First-principles data

CoNiS4 (space group P2_1/c, No. 14) by r²SCAN → number of electrons in occupied 3d states per Ni atom 8.5, centre of gravity of the occupied Ni 3d states with respect to the Fermi energy -3.08 eV, number of electrons in occupied 3d states per Co atom 7.7, centre of gravity of the occupied Co 3d states with respect to the Fermi energy -2.12 eV, number of electrons in occupied 3p states per S atom 4.4, centre of gravity of the occupied S 3p states with respect to the Fermi energy -5.10 eV
PaRbO3 (space group Pm-3m, No. 221) by r²SCAN → number of electrons in occupied 4p states per Rb atom 5.9, centre of gravity of the occupied Rb 4p states with respect to the top of the valence band -9.12 eV, number of electrons in occupied 6d states per Pa atom 1.7, centre of gravity of the occupied Pa 6d states with respect to the top of the valence band -2.78 eV, number of electrons in occupied 5f states per Pa atom 1.5, centre of gravity of the occupied Pa 5f states with respect to the top of the valence band -1.66 eV
Hf4BCS2 (space group P2/m) by r²SCAN → number of electrons in occupied 5d states per Hf atom 2.9, centre of gravity of the occupied Hf 5d states with respect to the Fermi energy -3.80 eV, number of electrons in occupied 2p states per B atom 2.7, centre of gravity of the occupied B 2p states with respect to the Fermi energy -2.61 eV, number of electrons in occupied 2p states per C atom 3.4, centre of gravity of the occupied C 2p states with respect to the Fermi energy -3.78 eV
TaFe4 (space group I4/m) by r²SCAN → number of electrons in occupied 5d states per Ta atom 4.2, centre of gravity of the occupied Ta 5d states with respect to the Fermi energy -2.74 eV, number of electrons in occupied 3d states per Fe atom 6.8, centre of gravity of the occupied Fe 3d states with respect to the Fermi energy -2.31 eV